DFT results

compound; space group; theory; remark; result
Ra2S4Zr; I4/mmm, #139; DFT-r2SCAN; no self-trapped carrier was found; "EST (electron) 0.00 eV; small electron polaron binding energy on a metal or metalloid site 0.00 eV"
Mo2NaO8Rb3; P-3m1, #164; DFT-r2SCAN; -; formation energy per atom -2.3 eV per atom